Formula; Symmetry; Case; Functional; Result
Be₁₂Nb intermetallic; I4/mmm; neutral Be vacancy (V_Be) (12-fold site), 52-atom cell; r²SCAN; "average outward breathing displacement of the defect's nearest neighbours 0.007 Å; maximum host-atom displacement Δr_max 0.084 Å"
Sr2AgBi; Fm-3m; (110) surface, 14.0 Å film; TM; calculated bandgap 0.00 eV